Computed values

According to r2SCAN+rVV10, a single Pb adatom on Cu(111) has an adatom–Cu bond length (shortest) at the lowest-barrier diffusion transition state of 2.61 Å, a z<sub>TS</sub> − z<sub>top</sub>(clean) for the lowest-barrier hop of 2.19 Å, a Bader charge at the saddle point for the most favorable hop of 0.40 e and an unsigned Hirshfeld spin moment of the adatom in the transition state for the easiest hop of 0.00 μB.